{"formula": "Ca1 O8 Pu3 Rb4", "sg": "R-3m", "xc": "r2SCAN", "total magnetic moment per atom [μB per atom]": 0.88}
{"formula": "Co1 Fe2 O12 P3", "sg": "R-3c", "xc": "HSE06", "largest magnitude of the magnetisation integrated over one Fe-centred atomic sphere [μB]": 4.01, "largest magnitude of the magnetisation integrated over one Co-centred atomic sphere [μB]": 3.17}